DFT results

According to B3LYP-D4/C-PCM with no outer waters, the aqueous [La(SO4)(H2O)7]⁺ ion (capped square antiprismatic, singlet, ligand bound by 2 sulfuryl O; ligand, in any protonation state: sulfate) has a bond distance d(O–H) for the H with the most positive atomic charge of 0.971 Å, a zero point energy E_ZP of 476.6 kJ/mol and a La coordination number of 9.

At the B3LYP-D4/C-PCM with no outer waters level, aqueous [Co(CHN4)(H2O)5]⁺ (octahedral, quartet, ligand bound by 1 ring N; ligand, in any protonation state: tetrazolate) shows a bond distance d(O–H) for the H with the most positive atomic charge of 0.971 Å, a zero point energy E_ZP of 419.6 kJ/mol and a Co coordination number of 6.

According to B3LYP-D4/C-PCM with no outer waters, aqueous [Zn(C2H4N4)(H2O)5]²⁺ (octahedral, singlet, ligand bound by 1 ring N, protonated at ring N; ligand, in any protonation state: 3-amino-1,2,4-triazole) has a bond distance d(O–H) for the H with the most positive atomic charge of 0.972 Å, a zero point energy E_ZP of 527.2 kJ/mol and a Zn coordination number of 6.

At the B3LYP-D4/C-PCM with no outer waters level, the aqueous [Fe(C2H3O2)(H2O)5]⁺ ion (octahedral, quintet, ligand bound by 1 carboxyl O; ligand, in any protonation state: acetate) shows a bond distance d(O–H) for the H with the most positive atomic charge of 0.971 Å, a zero point energy E_ZP of 450.4 kJ/mol and a Fe coordination number of 6.

According to B3LYP-D4/C-PCM with no outer waters, [SnF2(OH)]⁻ in aqueous solution (TPY-3 geometry, singlet spin state) has a bond distance d(O–H) for the H with the most positive atomic charge of 0.970 Å, a zero point energy E_ZP of 37.9 kJ/mol and a Sn coordination number of 3.

At the B3LYP-D4/C-PCM with no outer waters level, aqueous [V(H2O)6]³⁺ (octahedral, triplet) shows a bond distance d(O–H) for the H with the most positive atomic charge of 0.973 Å, a zero point energy E_ZP of 390.8 kJ/mol, a harmonic wavenumber of the symmetric V–ligand stretch of 462 cm-1 and a V coordination number of 6.

According to B3LYP-D4/C-PCM with no outer waters, aqueous [Mn(NO3)(OH)(H2O)4] (octahedral, sextet, ligand bound by 1 O; ligand, in any protonation state: nitrate) has a bond distance d(O–H) for the H with the most positive atomic charge of 0.971 Å, a zero point energy E_ZP of 324.2 kJ/mol and a Mn coordination number of 6.

At the B3LYP-D4/C-PCM with no outer waters level, [Al(C2H3O3)(H2O)4]2+ in water (octahedral, singlet, ligand bound by 1 alcohol OH and 1 carboxyl O, protonated at coordinated alcohol O; ligand, in any protonation state: glycolate) shows a bond distance d(O–H) for the H with the most positive atomic charge of 0.973 Å, a zero point energy E_ZP of 417.8 kJ/mol and an Al coordination number of 6.